Calculated properties

tetragonal In3PAs2 (space group I-4m2), (001) biaxial strain, ε = +3% by GFN1-xTB (tight binding) → lowest optical phonon at the zone centre (negative if imaginary) 30.62 cm⁻¹
monoclinic Be2NiZnAl2 (space group Pm) by PET-OMat-S (machine-learned potential) → lowest optical phonon at the zone centre (negative if imaginary) -121.6 cm⁻¹
orthorhombic BaB2C6 (space group Amm2) by PET-OMat-S (machine-learned potential) → lowest optical phonon at the zone centre (negative if imaginary) -52.13 cm⁻¹
R8 Si (space group R-3), -0.5% biaxial strain in the (0001) plane by SCC-DFTB (tight binding) → lowest optical phonon at the zone centre (negative if imaginary) 131.7 cm⁻¹
monoclinic ordered Co2Hf0.5Zr0.5Si2 (space group C2/m) by MACE-MPA-0 (machine-learned potential) → lowest optical phonon at the zone centre (negative if imaginary) 70.59 cm⁻¹
tetragonal NaAlSi (space group P4/nmm), (001) biaxial strain, ε = +2.25% by PBEsol → lowest optical phonon at the zone centre (negative if imaginary) 106.2 cm⁻¹
tetragonal LaCuOTe (space group P4/nmm) by PBE → lowest optical phonon at the zone centre (negative if imaginary) 23.25 cm⁻¹
cubic WO3 (space group Pm-3m) by PBEsol (remark: doubtful) → lowest optical phonon at the zone centre (negative if imaginary) -300.2 cm⁻¹
gamma-ZrH by LDA → lowest optical phonon at the zone centre (negative if imaginary) 143.1 cm⁻¹
monoclinic ZrPtSe4 (space group P2/m), [001], [010] shear strain component = +1.12% by SevenNet-0+D3(BJ) (machine-learned potential) → lowest optical phonon at the zone centre (negative if imaginary) -27.67 cm⁻¹
orthorhombic ordered In0.4Ga0.2Al0.4As (space group Imm2) by PET-OMat-S (machine-learned potential) → lowest optical phonon at the zone centre (negative if imaginary) 49.40 cm⁻¹
trigonal Te (space group P3121), +1.5% biaxial strain in the (10-10) plane by PBEsol+D3 → lowest optical phonon at the zone centre (negative if imaginary) 62.08 cm⁻¹
W2MoSi6 (space group C222), at 10 GPa by PET-OMat-S+D3(BJ) (machine-learned potential) → lowest optical phonon at the zone centre (negative if imaginary) 155.7 cm⁻¹
hexagonal Co5Pd3 (space group P-6m2) by MACE-MPA-0 (machine-learned potential) → lowest optical phonon at the zone centre (negative if imaginary) 39.58 cm⁻¹
hexagonal Al2NP (space group P-6m2) by PBE+D3(BJ) → lowest optical phonon at the zone centre (negative if imaginary) -309.1 cm⁻¹
hcp Lu, ε_[0001] = -2.25%, uniaxial by r²SCAN (remark: doubtful: the pseudopotential, basis or grid may have caused an error) → lowest optical phonon at the zone centre (negative if imaginary) 74.88 cm⁻¹
cubic MoIrSi (space group F-43m), keeping the MoCoSi lattice by PBE → lowest optical phonon at the zone centre (negative if imaginary) 320.1 cm⁻¹
Pb3ZrTi2O9 (space group Cmmm) by MACE-MPA-0+D3(BJ) (machine-learned potential) → lowest optical phonon at the zone centre (negative if imaginary) -177.6 cm⁻¹
WS2, sheet, uniaxial ε = -0.5% along the shortest lattice translation by r²SCAN → lowest optical phonon at the zone centre (negative if imaginary) 293.8 cm⁻¹
Cu2SSe (space group P3m1) by PET-OMat-S (machine-learned potential) → lowest optical phonon at the zone centre (negative if imaginary) -38.34 cm⁻¹
SrHgPBr (space group Pmm2), -2% uniaxial strain along [001] by PBE → lowest optical phonon at the zone centre (negative if imaginary) 36.00 cm⁻¹
tetragonal HfNbTi2O8 (space group P-4m2) by SevenNet-l3i5 (machine-learned potential) → lowest optical phonon at the zone centre (negative if imaginary) -104.5 cm⁻¹
tetragonal Zr2CN (space group P4/mmm), ε_[001] = -3%, uniaxial by PBE → lowest optical phonon at the zone centre (negative if imaginary) 219.3 cm⁻¹
L12 Ag3In, (110) biaxial strain, ε = +1% by PBEsol → lowest optical phonon at the zone centre (negative if imaginary) 92.74 cm⁻¹